First-principles data

Cl6Li2MnZn (R3) by HSE06 -> calculated Eg^dir 4.97 eV
C14H9ClF2O2S (P-1) by HSE06 -> calculated Eg^dir 4.35 eV, calculated Eg (with SOC) 4.34 eV
C10H14N4O4S (Fdd2) by HSE06 -> calculated Eg^dir 4.08 eV, calculated Eg (with SOC) 4.08 eV
Bi2ZnO5 (Pbca) by HSE06 -> calculated Eg^dir 1.40 eV, calculated Eg (with SOC) 1.41 eV, calculated lowest direct energy gap with spin–orbit effects 1.41 eV
AgCl8Pd3 (C2/m) by HSE06 -> calculated Eg^dir 1.50 eV
C2SSeY4 (P-6m2) by HSE06 -> calculated Eg^dir 0.99 eV, calculated Eg (with SOC) 0.52 eV
ScTaPt2Sn2 (Pmn21) by HSE06 -> calculated Eg^dir 1.17 eV, calculated Eg (with SOC) 0.96 eV, calculated lowest direct energy gap with spin–orbit effects 1.12 eV
Br6CoCsY (C2) by HSE06 -> calculated Eg^dir 4.13 eV
C13H12F3IN2 (P-1) by HSE06 -> calculated Eg^dir 4.43 eV, calculated Eg (with SOC) 4.38 eV, calculated lowest direct energy gap with spin–orbit effects 4.43 eV
C14H14Cl2N4O4 (P2_1/c) by HSE06 -> calculated Eg^dir 2.97 eV, calculated Eg (with SOC) 2.97 eV
BaSe3V (Cmc2_1) by HSE06 -> calculated Eg^dir 0.24 eV
C4H6MnN6O3 (P21/c) by HSE06 -> calculated Eg^dir 4.86 eV
F10RbY3 (P6_3mc) by HSE06 -> calculated Eg^dir 9.49 eV, calculated Eg (with SOC) 9.49 eV
CdO6PuSc (P-31c) by HSE06 -> calculated Eg^dir 2.86 eV
CeLa2Rb3S6 (C2/m) by r2SCAN+rVV10 -> calculated Eg^dir 0.89 eV
Ag3RbSe5Sm2 (Cmcm) by r2SCAN+rVV10 (remark: 4f levels left out) -> calculated Eg^dir 1.49 eV